Simulation summary

- Ba3Pt8Au (space group R3m): DFT (r2SCAN) Vzz at the Au nucleus -3.08 ×10²¹ V/m², electric field gradient asymmetry η at the gold nucleus 0.00, absolute value of the nuclear quadrupole coupling constant of gold 40.7 MHz, highest NQR transition frequency for Au 20.4 MHz
- SrMo3O6(PO4)2 (space group P21/m), at 300 K: r2SCAN+U 50% thermal conductivity accumulation frequency at 100 nm grain size 63 cm-1